Calculated properties

* Sn5PbO12 (space group Cmmm), wavelength: 355, thickness: 2000, diameter: 50, bias: 3, gap: HSE06, bands: semilocal: AMSET (on r2SCAN's bands) photodiode electron mobility μn 295.3 cm2/V·s, μh (photodiode) 12.7 cm2/V·s
* InSbSe (space group P2/m), wavelength: 980, thickness: 1000, diameter: 20, bias: 1, gap: HSE06, bands: semilocal: AMSET (on r2SCAN's bands) photodiode electron mobility μn 327.3 cm2/V·s, μh (photodiode) 22.5 cm2/V·s
* Ga5La3O12 (space group Pm): AMSET (on r2SCAN's bands) photodiode electron mobility μn 105.5 cm2/V·s, μh (photodiode) 4.1 cm2/V·s
* SnBi12O20 (space group I23), wavelength: 248, thickness: 2000, diameter: 50, bias: 3, gap: HSE06, bands: hse06: AMSET (on HSE06's bands) photodiode electron mobility μn 14.5 cm2/V·s, μh (photodiode) 8.9 cm2/V·s
* Al2GaTlAs4 (space group I-42m), wavelength: 630, thickness: 600, diameter: 10, bias: 0.5, gap: HSE06, bands: semilocal: AMSET (on r2SCAN's bands) photodiode electron mobility μn 1462.0 cm2/V·s, μh (photodiode) 235.1 cm2/V·s
* InTeSe (space group P21/c): AMSET (on HSE06's bands) photodiode electron mobility μn 138.0 cm2/V·s, μh (photodiode) 52.8 cm2/V·s
* CdMg4S5 (space group I4/m), wavelength: 248, thickness: 2000, diameter: 50, bias: 3, gap: HSE06, bands: semilocal: AMSET (on r2SCAN's bands) photodiode electron mobility μn 58.5 cm2/V·s, μh (photodiode) 7.2 cm2/V·s
* Hf3O3N2 (space group Cmcm), wavelength: 248, thickness: 2000, diameter: 50, bias: 3, gap: HSE06, bands: semilocal: AMSET (on r2SCAN's bands) photodiode electron mobility μn 40.7 cm2/V·s, μh (photodiode) 41.7 cm2/V·s